DFT results

Q: What does r2SCAN molecular dynamics give for the recoil ejection of F from the surface of surface obtained by adding 14.3 F atoms per nm² to bare Mo(110) (kick along the outward normal to the F atom, which has 2 F-Mo bonds to the surface and is outermost, 0.84 nm² cell at 0 K, one trajectory after a recoil of 5.598 eV)?
A: The magnetic moment from the spin density inside the F's atomic spheres at a simulation time of 7.41 fs is 0.00 μ_B, the magnetic moment from the spin density inside the F's atomic spheres at a simulation time of 16.27 fs is 0.00 μ_B, the magnetic moment from the spin density inside the F's atomic spheres at a simulation time of 25.51 fs is 0.00 μ_B, the magnetic moment from the spin density inside the F's atomic spheres at a simulation time of 39.66 fs is 0.48 μ_B and the magnetic moment from the spin density inside the F's atomic spheres at a simulation time of 56.27 fs is 0.52 μ_B.